1. ordered GaSb$_{0.25}$P$_{0.75}$ (space group No. 215): PBE+D2 calculated energy band gap 0.43 eV
2. SnGeBi$_4$Te$_8$, 2D sheet, uniaxially strained in-plane by +3%, normal to a shortest lattice vector: HSE06@PBE calculated energy band gap 0.83 eV